Computed values

crystal & symmetry & case & method & remark & result \\
\hline
cubic KTaF$_{6}$ & Fm-3m & - & r2SCAN & - & volume 24 Å³ per atom \\
trigonal BaInAlGe$_{2}$ & P3m1 & - & HSE06 & - & formation energy per atom -0.4 eV atom⁻¹ \\
monoclinic Sr$_{2}$Hf$_{3}$O$_{8}$ & C2/m & - & G0W0+BSE & - & binding energy E$_{b}$ of the lowest-energy direct exciton 0.939 eV; E$_{opt}$ (first bright exciton) 5.926 eV; refractive index n at 589 nm with electron-hole interaction 1.936 \\
tetragonal V$_{8}$Au & I4/mmm & -1% equibiaxial strain in (001) & HSE12 & - & volume 13 Å³ per atom \\
HfSn3SSe7 & P3m1 & - & HSE06+D3(BJ) & - & bulk modulus B 41 GPa \\
orthorhombic VIrO$_{4}$ & Cmmm & - & PBEsol+SOC & - & magnetization M 0.1 μB/atom \\
RuIr & P4/nmm & - & LDA & - & volume 13 Å³ per atom \\
cubic Cu$_{3}$TaS$_{4}$ & P-43m & - & TM & - & formation energy per atom -0.5 eV atom⁻¹ \\
rhombohedral Sc$_{5}$InAlN$_{7}$ & R3m & - & PET-OMat-S+D3(BJ) (machine-learned potential) & - & formation energy per atom -1.7 eV atom⁻¹ \\
tetragonal Mg$_{2}$ScCu & I4/mmm & - & r2SCAN & - & ρ$_{ab}$ (phonon-limited, 300 K) 20.18 μΩ cm; ρ$_{c}$ (phonon-limited, 300 K) 20.78 μΩ cm; λ 0.395; electron mean free path (EMFP) at 300 K 6.231 nm \\
cubic TiPH & F-43m & - & r2SCAN & without LO-TO splitting & top zone-centre optical mode 410 cm⁻¹ \\
trigonal RbPdO$_{6}$Br & P312 & - & mBEEF & - & volume 15 Å³ per atom \\
HfTi2N2 & C2/m & - & r2SCAN-L & - & calculated E$_{g}$ 0.0 eV \\
trigonal BeCd$_{2}$Zn$_{3}$Te$_{6}$ & P3m1 & - & PET-OMat-S (machine-learned potential) & - & isotropic shear modulus μ (Hill approximation) 17.42 GPa; isotropic Young's modulus in the Voigt–Reuss–Hill (VRH) scheme 45.62 GPa; C11 63.71 GPa; C12 26.66 GPa; C13 24.91 GPa; C33 79.70 GPa \\
orthorhombic Ca$_{2}$MgCdO$_{4}$ & Cmmm & - & r2SCAN+D3(BJ)-ATM & - & volume 12 Å³ per atom \\
orthorhombic SiGeCl$_{4}$ & Pmn2$_{1}$ & +1% equibiaxial strain in (100) & PBEsol+D3(BJ) & - & calculated E$_{g}$ 1.9 eV \\